DD-PBE0 on HSE06 geometries gives vanadium (V, which isn't a vacancy) on Si's site next to a vacancy of C in 4H-SiC (P63mc) (4H polytype, charge -2, spin 1/2, on the hexagonal site of C and the quasi-cubic site of Si, about Cs symmetry, nucleus: C with 3 Si at 1.84 to 1.86 Å and 1 V at 2.26 Å, 2.26 Å from the atom with the most spin) an isotropic HFCC for ¹³C of -17.3 MHz, a ¹³C anisotropic hyperfine parameter b (A∥ = a + 2b) of 0.83 MHz and a net unpaired spin inside the atomic Voronoi polyhedron of 0.004 electrons.

PBEsol on HSE06 geometries predicts that C on O's site next to Ga on Zr's site in monoclinic ZrO2 (P21/c) (charge +2, spin 1/2, on the O site with 3 Zr at a mean 2.09 Å, about C1 symmetry, nucleus: C with 2 O at 1.34 Å, 1 Ga at 1.90 Å and 1 Zr at 2.68 Å, part of the defect and with the most spin) has an isotropic HFCC for ¹³C of 34.8 MHz, a ¹³C anisotropic hyperfine parameter b (A∥ = a + 2b) of 39.0 MHz and a net unpaired spin inside the atomic Voronoi polyhedron of 0.419 electrons.

PBEsol on HSE06 geometries predicts that Sn at a substitutional site adjacent to N at a substitutional site in diamond (C) (charge 0, spin 1/2, about Cs symmetry, nucleus: C with 4 C at 1.54 to 1.55 Å, 2.52 Å from the atom with the most spin, mean of 2 alike) has an isotropic HFCC for ¹³C of 11.7 MHz, a ¹³C anisotropic hyperfine parameter b (A∥ = a + 2b) of 1.13 MHz and a net unpaired spin inside the atomic Voronoi polyhedron of 0.009 electrons.

DD-PBE0 on HSE06 geometries gives C on Si's site next to interstitial Na in alpha-quartz SiO2 (P3221) (charge 0, spin 1/2, about C1 symmetry, nucleus: C with 3 O at 1.32 to 1.38 Å, part of the defect and with the most spin) an isotropic HFCC for ¹³C of 491 MHz, a ¹³C anisotropic hyperfine parameter b (A∥ = a + 2b) of 74.1 MHz and a net unpaired spin inside the atomic Voronoi polyhedron of 0.694 electrons.

r2SCAN on HSE06 geometries predicts that C on the N site adjacent to C on the N site in AlN (charge +3, spin 1/2, about Cs symmetry, nucleus: C with 1 C at 1.34 Å and 4 Al at 1.93 to 2.30 Å, part of the defect, 1.34 Å from the atom with the most spin) (remark: in a test radical the isotropic part was over 25% off the all-electron value) has an isotropic HFCC for ¹³C of 19.8 MHz and a ¹³C anisotropic hyperfine parameter b (A∥ = a + 2b) of 29.0 MHz.

PBEsol on HSE06 geometries predicts that Si on the Al site adjacent to C on the O site in alpha-Al2O3 (charge +1, spin 1, about C1 symmetry, nucleus: C with 1 Si at 1.83 Å and 3 Al at 2.00 to 2.18 Å, part of the defect and with the most spin) has an isotropic HFCC for ¹³C of 35.1 MHz, a ¹³C anisotropic hyperfine parameter b (A∥ = a + 2b) of -32.5 MHz and a net unpaired spin inside the atomic Voronoi polyhedron of 1.350 electrons.

r2SCAN on HSE06 geometries gives C on O's site next to Zr on Hf's site in HfO2 (Pca21) (charge +1, spin 1/2, on the O site with 4 Hf at a mean 2.18 Å, about C1 symmetry, nucleus: C with 1 O at 1.43 Å, 3 Hf at 2.22 to 2.52 Å and 1 Zr at 2.25 Å, part of the defect and with the most spin) (remark: the electron may be partly the host's own; in a test radical the isotropic part was over 25% off the all-electron value) an isotropic HFCC for ¹³C of 115 MHz and a ¹³C anisotropic hyperfine parameter b (A∥ = a + 2b) of 65.0 MHz.